Simulation summary

r²SCAN gives PbSn3Te2Se2 in Cmmm a highest phonon frequency at q = 0 for the cell used in the calculation of 132.6 cm⁻¹.
r2SCAN+D3(BJ) predicts that cubic Ba4Te3Se in Pm-3m has a cell volume per atom of 41.6 Å3/atom.
PBEsol predicts that tetragonal Y4Ca in I4/m has a C33 of 52.45 GPa, a C44 of 28.91 GPa, a Drude plasma energy ħω_p averaged over directions of 3.245 eV, an ab-plane unscreened plasma frequency of 2.962 eV, an intraband plasma energy for polarisation parallel to the c axis of 3.748 eV and a directionally averaged resistivity–mean free path product of 13.31 10⁻¹⁶ Ω m².
LDA+SOC predicts that tetragonal NiFe5 in P4/mmm (-1.5% strain applied along the [001] axis) (remark: not the ground state) has a magnetic moment per atom of 2.07 Bohr magnetons per atom.